Os2Al3 (I4/mmm), free-standing 0.67 nm thick (101) film, 11 atomic layers, both faces Al-terminated and cut 0.59 Å above the next Al layer, 300 K, current along [010]
functional: RPBE on rescaled r²SCAN geometries
remark: not checked against measurements
ballistic Landauer conductance per width: 5.06 G₀/nm
G_ballistic/A: 0.580 ×10¹⁵ S/m²
bulk-normalized ballistic conductance per area: 1.08
σ/σ_bulk (same constant τ): 0.587

NbP (I41md, #109), isolated 1.09 nm thick (112) slab, 10-atomic-layer slab with inequivalent surfaces, ordered O overlayer adsorbed on the Nb-terminated top at a coverage of 3.4 atoms nm⁻², current in the [1-10] direction at 300 K
functional: PBEsol on rescaled r²SCAN geometries
remark: not checked against measurements
ballistic Landauer conductance per width: 2.05 G₀/nm
G_ballistic/A: 0.147 ×10¹⁵ S/m²
bulk-normalized ballistic conductance per area: 2.04
σ/σ_bulk (same constant τ): 0.663

MoP (P-6m2), free-standing 0.65 nm thick (11-20) film, 4 atomic layers, with 5.6 H atoms/nm² adsorbed in an ordered layer on the top face, 300 K, current along [1-100]
functional: PBEsol on rescaled r²SCAN geometries
remark: not checked against measurements; functionals differ widely on its moments
ballistic-limit G/W (chemical potential shift Δμ = -0.2 eV): 2.56 G₀/nm
ballistic-limit G/W (chemical potential shift Δμ = -0.1 eV): 3.05 G₀/nm
ballistic-limit G/W (chemical potential shift Δμ = +0.1 eV): 2.65 G₀/nm
ballistic-limit G/W (chemical potential shift Δμ = +0.2 eV): 3.54 G₀/nm

TaC (Fm-3m, #225), isolated 1.11 nm thick (110) slab, at 300 K, for charge transport in the [1-10] direction in a slab of 7 atomic planes
functional: PBEsol on rescaled r²SCAN geometries
remark: not checked against measurements
ballistic-limit G/W (chemical potential shift Δμ = -0.2 eV): 9.12 G₀/nm
ballistic-limit G/W (chemical potential shift Δμ = -0.1 eV): 8.40 G₀/nm
ballistic-limit G/W (chemical potential shift Δμ = +0.1 eV): 9.25 G₀/nm
ballistic-limit G/W (chemical potential shift Δμ = +0.2 eV): 9.12 G₀/nm

Ta2Si (I4/mcm), free-standing 0.73 nm thick (110) film, 7 atomic layers, both faces Ta-terminated and cut 0.75 Å above the next Si layer, 300 K, current along [001]
functional: RPBE on rescaled r²SCAN geometries
remark: not checked against measurements
ballistic Landauer conductance per width: 5.72 G₀/nm
G_ballistic/A: 0.604 ×10¹⁵ S/m²
bulk-normalized ballistic conductance per area: 1.22
σ/σ_bulk (same constant τ): 1.18

PdSi (Pnma), free-standing 0.52 nm thick (010) film, 3 atomic layers, 300 K, current along [001]
functional: PBEsol + non-self-consistent spin-orbit coupling on rescaled r²SCAN geometries
remark: not checked against measurements
ballistic-limit G/W (chemical potential shift Δμ = -0.2 eV): 2.64 G₀/nm
ballistic-limit G/W (chemical potential shift Δμ = -0.1 eV): 2.97 G₀/nm
ballistic-limit G/W (chemical potential shift Δμ = +0.1 eV): 3.73 G₀/nm
ballistic-limit G/W (chemical potential shift Δμ = +0.2 eV): 3.58 G₀/nm

Cu (Fm-3m, #225), isolated 1.14 nm thick (110) slab, 9 layers of atoms, upper face decorated with ordered hydrogen adatoms (5.5 nm⁻²), J ∥ [1-10], T = 300 K
functional: r2SCAN
remark: not checked against measurements
ballistic-limit G/W (chemical potential shift Δμ = -0.2 eV): 9.15 G₀/nm
ballistic-limit G/W (chemical potential shift Δμ = -0.1 eV): 11.1 G₀/nm
ballistic-limit G/W (chemical potential shift Δμ = +0.1 eV): 10.3 G₀/nm
ballistic-limit G/W (chemical potential shift Δμ = +0.2 eV): 10.1 G₀/nm

Al3Ir (P63/mmc, #194), isolated 0.83 nm thick (10-10) slab, 7 atomic layers, Al-terminated on both sides, T = 300 K, transport along [1-210]
functional: RPBE on rescaled r²SCAN geometries
remark: not checked against measurements
ballistic-limit G/W (chemical potential shift Δμ = -0.2 eV): 4.58 G₀/nm
ballistic-limit G/W (chemical potential shift Δμ = -0.1 eV): 4.08 G₀/nm
ballistic-limit G/W (chemical potential shift Δμ = +0.1 eV): 3.30 G₀/nm
ballistic-limit G/W (chemical potential shift Δμ = +0.2 eV): 4.57 G₀/nm

TaN (P-6m2), free-standing 1.3 nm thick (0001) film, 9 atomic layers, both faces Ta-terminated, with 6.7 F atoms/nm² adsorbed in an ordered layer on the top face, 300 K, current along [1-100]
functional: r2SCAN
remark: not checked against measurements; a slightly lower magnetic state may exist
ballistic-limit G/W (chemical potential shift Δμ = -0.2 eV): 6.98 G₀/nm
ballistic-limit G/W (chemical potential shift Δμ = -0.1 eV): 5.99 G₀/nm
ballistic-limit G/W (chemical potential shift Δμ = +0.1 eV): 4.46 G₀/nm
ballistic-limit G/W (chemical potential shift Δμ = +0.2 eV): 3.67 G₀/nm

WC (P-6m2, #187), isolated 1.28 nm thick (0001) slab, 9 atomic layers, W-terminated on both sides, ordered O adlayer of 6.8 atoms/nm² on the top surface, T = 300 K, transport along [11-20]
functional: PBEsol on rescaled r²SCAN geometries
remark: not checked against measurements
ballistic Landauer conductance per width: 6.32 G₀/nm
G_ballistic/A: 0.385 ×10¹⁵ S/m²
bulk-normalized ballistic conductance per area: 1.27
σ/σ_bulk (same constant τ): 1.26
G_bal/G_bal,clean along the same crystal direction: 0.903

TaP (I41md), free-standing 0.57 nm thick (001) film, 4 atomic layers, unlike faces with the top one Ta-terminated, with 9 H atoms/nm² adsorbed in an ordered layer on the top face, 300 K, current along the less conductive in-plane <100> axis
functional: r2SCAN
remark: not checked against measurements; the relaxation wasn't fully converged; magnetic here, unlike the bulk, perhaps spuriously; functionals differ widely on its moments
ballistic-limit G/W (chemical potential shift Δμ = -0.2 eV): 3.58 G₀/nm
ballistic-limit G/W (chemical potential shift Δμ = -0.1 eV): 3.12 G₀/nm
ballistic-limit G/W (chemical potential shift Δμ = +0.1 eV): 2.24 G₀/nm
ballistic-limit G/W (chemical potential shift Δμ = +0.2 eV): 2.21 G₀/nm

Al3Ti (I4/mmm), free-standing 2.97 nm thick (112) film, D022 structure, 13 atomic layers, 300 K, current along [11-1]
functional: PBEsol on rescaled r²SCAN geometries
remark: not checked against measurements; functionals differ widely on its moments
ballistic-limit G/W (chemical potential shift Δμ = -0.2 eV): 16.6 G₀/nm
ballistic-limit G/W (chemical potential shift Δμ = -0.1 eV): 14.9 G₀/nm
ballistic-limit G/W (chemical potential shift Δμ = +0.1 eV): 13.1 G₀/nm
ballistic-limit G/W (chemical potential shift Δμ = +0.2 eV): 12.2 G₀/nm

Rh (Fm-3m, #225), isolated 1.21 nm thick (110) slab, 9 layers of atoms, upper face decorated with ordered nitrogen adatoms (9.8 nm⁻²), J ∥ [001], T = 300 K
functional: r2SCAN
remark: not checked against measurements; magnetic here, unlike the bulk, perhaps spuriously; functionals differ widely on its moments
ballistic-limit G/W (chemical potential shift Δμ = -0.2 eV): 18.3 G₀/nm
ballistic-limit G/W (chemical potential shift Δμ = -0.1 eV): 17.7 G₀/nm
ballistic-limit G/W (chemical potential shift Δμ = +0.1 eV): 16.5 G₀/nm
ballistic-limit G/W (chemical potential shift Δμ = +0.2 eV): 16.1 G₀/nm

RuSi (Pm-3m), free-standing 1.86 nm thick (110) film, 9 atomic layers, 300 K, current along [1-10]
functional: RPBE on rescaled r²SCAN geometries
remark: not checked against measurements
ballistic Landauer conductance per width: 11.5 G₀/nm
G_ballistic/A: 0.475 ×10¹⁵ S/m²
bulk-normalized ballistic conductance per area: 1.08
σ/σ_bulk (same constant τ): 0.798

Pd2Al3 (P-3m1), free-standing 3 nm thick (10-10) film, 25 atomic layers, both faces Al-terminated, 300 K, current along [0001]
functional: PBEsol on rescaled r²SCAN geometries
remark: not checked against measurements
ballistic Landauer conductance per width: 13.3 G₀/nm
G_ballistic/A: 0.346 ×10¹⁵ S/m²
bulk-normalized ballistic conductance per area: 0.752
σ/σ_bulk (same constant τ): 0.700

ScAl (Pm-3m, #221), isolated 0.48 nm thick (110) slab, at 300 K, for charge transport in the [001] direction in a slab of 2 atomic planes
functional: PBEsol on rescaled r²SCAN geometries
remark: not checked against measurements
ballistic-limit G/W (chemical potential shift Δμ = -0.2 eV): 3.10 G₀/nm
ballistic-limit G/W (chemical potential shift Δμ = -0.1 eV): 3.31 G₀/nm
ballistic-limit G/W (chemical potential shift Δμ = +0.1 eV): 4.04 G₀/nm
ballistic-limit G/W (chemical potential shift Δμ = +0.2 eV): 3.87 G₀/nm

TaAs (I41md), free-standing 2.93 nm thick (001) film, 20 atomic layers, unlike faces with the top one Ta-terminated, 300 K, current along the more conductive in-plane <100> axis
functional: r2SCAN
remark: not checked against measurements; magnetic here, unlike the bulk, perhaps spuriously
ballistic Landauer conductance per width: 6.80 G₀/nm
G_ballistic/A: 0.180 ×10¹⁵ S/m²
bulk-normalized ballistic conductance per area: 4.41
σ/σ_bulk (same constant τ): 3.35
ratio of majority-spin to total ballistic conductance: 46 %

OsAl (Pm-3m, #221), isolated 1.48 nm thick (110) slab, at 300 K, for charge transport in the [001] direction in a slab of 7 atomic planes
functional: PBEsol + non-self-consistent spin-orbit coupling on rescaled r²SCAN geometries
remark: not checked against measurements
ballistic-limit G/W (chemical potential shift Δμ = -0.2 eV): 20.4 G₀/nm
ballistic-limit G/W (chemical potential shift Δμ = -0.1 eV): 20.6 G₀/nm
ballistic-limit G/W (chemical potential shift Δμ = +0.1 eV): 19.2 G₀/nm
ballistic-limit G/W (chemical potential shift Δμ = +0.2 eV): 16.9 G₀/nm

Nb (Im-3m, #229), isolated 3.99 nm thick (110) slab, at 300 K, for charge transport in the [001] direction in a slab of 17 atomic planes
functional: PBEsol on rescaled r²SCAN geometries
remark: not checked against measurements; a lower magnetic state may have been missed
ballistic-limit G/W (chemical potential shift Δμ = -0.2 eV): 100 G₀/nm
ballistic-limit G/W (chemical potential shift Δμ = -0.1 eV): 96.8 G₀/nm
ballistic-limit G/W (chemical potential shift Δμ = +0.1 eV): 83.8 G₀/nm
ballistic-limit G/W (chemical potential shift Δμ = +0.2 eV): 77.6 G₀/nm

TiSi2 (Fddd), free-standing 1.24 nm thick (111) film, with a the shortest axis and c the longest, 20 atomic layers, both faces Si-terminated and cut 0.28 Å above the next Si layer, with 4.4 H atoms/nm² adsorbed in an ordered layer on the top face, 300 K, current along [10-1]
functional: r2SCAN
remark: not checked against measurements
ballistic-limit G/W (chemical potential shift Δμ = -0.2 eV): 6.61 G₀/nm
ballistic-limit G/W (chemical potential shift Δμ = -0.1 eV): 5.89 G₀/nm
ballistic-limit G/W (chemical potential shift Δμ = +0.1 eV): 5.31 G₀/nm
ballistic-limit G/W (chemical potential shift Δμ = +0.2 eV): 5.47 G₀/nm

Cu3Al (Pmmn, #59), isolated 0.39 nm thick (010) slab, 3-layer slab with symmetric mixed Al/Cu termination, a shorter than b, T = 300 K, transport along [001]
functional: PBEsol on rescaled r²SCAN geometries
remark: not checked against measurements
ballistic Landauer conductance per width: 4.20 G₀/nm
G_ballistic/A: 0.846 ×10¹⁵ S/m²
bulk-normalized ballistic conductance per area: 0.884
σ/σ_bulk (same constant τ): 0.731

Ni (Fm-3m, #225), isolated 0.2 nm thick (111) slab, 1-atomic-layer slab, [1-21] transport direction, 300 K
functional: r²SCAN on rescaled PBEsol geometries
remark: not checked against measurements
ballistic-limit G/W (chemical potential shift Δμ = -0.2 eV): 6.26 G₀/nm
ballistic-limit G/W (chemical potential shift Δμ = -0.1 eV): 6.48 G₀/nm
ballistic-limit G/W (chemical potential shift Δμ = +0.1 eV): 6.96 G₀/nm
ballistic-limit G/W (chemical potential shift Δμ = +0.2 eV): 6.65 G₀/nm

Pt2Al3 (P-3m1, #164), isolated 2.08 nm thick (0001) slab, 20 atomic layers thick, terminated on each side by Al 0.97 Å above the next Pt plane before relaxation, current in the [11-20] direction at 300 K
functional: PBEsol + non-self-consistent spin-orbit coupling on rescaled r²SCAN geometries
remark: not checked against measurements
ballistic-limit G/W (chemical potential shift Δμ = -0.2 eV): 14.0 G₀/nm
ballistic-limit G/W (chemical potential shift Δμ = -0.1 eV): 13.3 G₀/nm
ballistic-limit G/W (chemical potential shift Δμ = +0.1 eV): 11.6 G₀/nm
ballistic-limit G/W (chemical potential shift Δμ = +0.2 eV): 11.1 G₀/nm

Ta2N (P-3m1, #164), isolated 1.78 nm thick (10-10) slab, 20 atomic planes, both surfaces truncated at the Ta plane 0.89 Å above the next Ta plane, current in the [1-210] direction at 300 K
functional: PBEsol + non-self-consistent spin-orbit coupling on rescaled r²SCAN geometries
remark: not checked against measurements; functionals differ widely on its moments
ballistic Landauer conductance per width: 11.4 G₀/nm
G_ballistic/A: 0.500 ×10¹⁵ S/m²
bulk-normalized ballistic conductance per area: 0.764
σ/σ_bulk (same constant τ): 0.392